Simulation summary

* InBi (space group P-6m2), -1% uniaxial strain along [0001]: hybrid DFT (HSE06) mean Fermi velocity 11.99 10⁵ m/s, uniaxial stress, positive in tension -1.093 GPa
* hcp Mg (space group P63/mmc): TPSS mean Fermi velocity 10.24 10⁵ m/s
* AlTa (space group No. 221): hybrid DFT (HSE06) (remark: doubtful) mean Fermi velocity 5.275 10⁵ m/s
* L12 Pd3V, +1% biaxial strain in (001), no Poisson relaxation: WC (remark: doubtful) mean Fermi velocity 2.062 10⁵ m/s